Within SevenNet-l3i5 (machine-learned potential), LaBiSc2O6 (R3) is found to have a bulk modulus of 114 GPa.

Within DFT (PBEsol), MgSeO4 (magnesium selenate) (I-4, tetragonal) is found to have a shear modulus (Hill average) of 6.67 GPa, a Young's modulus (Hill average) of 16.96 GPa, an elastic constant C11 of 27.03 GPa, an elastic constant C12 of -0.03 GPa and an elastic constant C13 of 10.13 GPa.

Within PET-MAD-S 1.6 (machine-learned potential), InGaO3 (R3c, rhombohedral) ((0001) biaxial strain, ε = +1.5%) is found to have a mean lattice thermal conductivity at 300 K of 9.109 W/(m K), a lattice thermal conductivity across the c axis at 300 K of 8.895 W/(m K), a lattice thermal conductivity along the c axis at 300 K of 9.536 W/(m K) and a mean lattice thermal conductivity at 300 K with a single isotope of each element of 9.132 W/(m K).

Li2AuBr (Fm-3m, cubic) was studied in DFT (PBEsol), where its calculated band gap equals 0.2 eV.

MnPbSeTe (Pmn21, orthorhombic) was studied in r2SCAN+rVV10 (remark: not the ground state), where its largest spin moment on one atom equals 4.481 μB.

Within PET-OMat-S (machine-learned potential), Sc8Si5C (I-4) (remark: without LO-TO splitting) is found to have a highest zone-center phonon of 410 cm⁻¹.

Within r2SCAN+rVV10, ordered CdI0.5Cl1.5 (Cm, monoclinic) is found to have a density of 4.508 g/cm³, a mean distance to the nearest neighbour of 2.691 Å, a lattice constant a of 25.26 Å, a lattice constant b of 3.972 Å, a lattice constant c of 6.759 Å and a β of the conventional cell of 95.59 °.

Cu2ZnSiS3Se (Cm) was studied in hybrid DFT (HSE06), where its calculated band gap equals 2.3 eV.